crystal; space group; system; lab value; method; remark; result
Ga4ScAlN6; Cm; -3.6% uniaxial strain along [001]; -; GGA-PBE; -; electron band mass 0.22 m_0
MgSn2Zn3O6; Pmm2; at 6 GPa; -; PBE+D3(BJ); -; average volume per atom 13.0 Å³/atom
WSiC2; P3m1; -; -; PW91; doubtful: it includes the strain energy of another functional's geometry; enthalpy of formation 0.22 eV atom⁻¹
Fe5Co4Pt2Ni3; P4mm; -; -; GGA-PBE; -; enthalpy of formation -0.04 eV atom⁻¹
Pb2FeNbO6; P4/mmm; -0.5% biaxial strain in the (100) plane; unstrained PbFe0.5Nb0.5O3 (alloy, rhombohedral perovskite, R3): ordered moment 2.55 μB (polycrystal, for Fe, 4.2 K, neutron diffraction); GGA-PBE; -; "electronic density of states near the Fermi level (within about 0.2 eV) 0.276 states/eV per atom; spin polarization ratio near the Fermi energy -46.48 %; largest local spin magnetic moment μ_spin 3.442 Bohr magnetons; E_strain 0.649 meV per atom; half-trace of the in-plane stress tensor (compression negative) -1.247 GPa"
BiSb3SeTe5; Cm; -; -; PBE+D3; -; enthalpy of formation -0.19 eV atom⁻¹
InGaPAs; R3m; -; -; GGA-PBEsol; -; "a-axis lattice constant 4.081 angstrom; cell length c 20.00 angstrom; mass density 5.017 g/cm³; average nearest-neighbour interatomic distance 2.427 angstrom"
Cu3PBi; Pmm2; -; -; PET-OMat-S (machine-learned potential); without LO-TO splitting; maximum zone-center phonon frequency (no LO-TO splitting) 363 1/cm
Li2ClBr; Amm2; -; -; HSE06@PBE; -; calculated direct gap Eg,dir 5.845 eV
beta-LiPb; Pm-3m; -; -; GGA-PBEsol; -; "electronic density of states near the Fermi level (within about 0.2 eV) 0.335 states/eV per atom; mean magnitude of the group velocity on the Fermi surface 14.26 10⁵ m/s"
InScO3; R3c; -; -; GGA-PBE; without LO-TO splitting; maximum zone-center phonon frequency (no LO-TO splitting) 606 1/cm
WRe3Se2Te6; P3m1; -; -; rVV10; -; "mass density 9.025 g/cm³; average nearest-neighbour interatomic distance 2.688 angstrom; a-axis lattice constant 3.616 angstrom; cell length c 27.07 angstrom; mean bond length between the Re site and its 6 nearest neighbours 2.702 angstrom"
RbScCuN2; P-4m2; -; -; SevenNet-0 (machine-learned potential); -; enthalpy of formation -0.40 eV atom⁻¹
RuTaTe4; P2/m; -; -; DFT-LDA; -; average volume per atom 24.7 Å³/atom
PtPdNiSi6; Imm2; -; -; r²SCAN; -; electronic density of states near the Fermi level (within about 0.2 eV) 0.268 states/eV per atom
MnCoPt2; Pmmm; -; -; PET-OMat-S (machine-learned potential); -; enthalpy of formation -0.23 eV atom⁻¹
CoSi; P63/mmc; started as NiAs type; CoSi (cubic, P213): density 6.6 g/cm³; GGA-PBEsol; -; "mass density 6.007 g/cm³; average nearest-neighbour interatomic distance 2.295 angstrom; a-axis lattice constant 3.342 angstrom; cell length c 4.975 angstrom; closest interatomic contact involving cobalt 2.295 angstrom"
Ba2LaCu3O7; Pmmm; -1% uniaxial strain along [001]; -; GGA-PBE; -; "longest Cu–neighbour distance in the first coordination sphere 2.187 angstrom; avg. transverse strain εT 0.223 %"
W3VS5Se3; P3m1; +3% biaxial strain in the (0001) plane; -; GGA-PBEsol; -; "electronic density of states near the Fermi level (within about 0.4 eV) 0.168 states/eV per atom; spin polarization ratio near the Fermi energy -24.64 %; largest local spin magnetic moment μ_spin 0.932 Bohr magnetons"
Al2TaNbO8; C2; -; -; GGA-PBEsol; -; electron band mass 3.06 m_0
HfMoCo4; F-43m; -; -; PET-OMat-S (machine-learned potential); without LO-TO splitting; maximum zone-center phonon frequency (no LO-TO splitting) 340 1/cm
Ga2Al2AsP3; Fmm2; +2% uniaxial strain along [010]; -; rSCAN; -; calculated VBM–CBM gap 1.65 eV
Ru4GeSi3; R3; -3% biaxial strain in the (0001) plane; -; PW91; doubtful: the gap is so narrow that the bands may be crossed or inverted; calculated direct gap Eg,dir 0.166 eV
ZrCo6Ge3Si3; P-6m2; -; -; GGA-PBEsol; -; enthalpy of formation -0.51 eV atom⁻¹
ZrCo2NiGe4; Pm; -; -; r²SCAN; -; electronic density of states near the Fermi level (within about 0.2 eV) 0.522 states/eV per atom
Na2ZrWS4; P-6m2; +1.5% biaxial strain in the (11-20) plane; -; GGA-PBE; -; average volume per atom 19.3 Å³/atom
Sr2ZrPbO6; Amm2; at 2 GPa; -; RPBE; -; calculated direct gap Eg,dir 0.933 eV
LiCuSi; P-62m; -; -; GGA-PBE; -; enthalpy of formation -0.11 eV atom⁻¹
Ag2TaNbO6; R3; -1% biaxial strain in the (0001) plane; -; PET-OMat-S+D3(BJ) (machine-learned potential); -; "E_strain 1.825 meV per atom; half-trace of the in-plane stress tensor (compression negative) -2.395 GPa"
IrCo2NiAl4; Pmm2; -; -; GGA-PBE; -; net spin moment 0.10 μB per atom
TaVSe5; C2/m; -; -; GGA-PBE; -; mean first-shell distance at the Se site 2.407 angstrom
CdZnS2; P3m1; P3m1 order with 38% unlike pairs; -; Stillinger-Weber (force field); -; average volume per atom 22.1 Å³/atom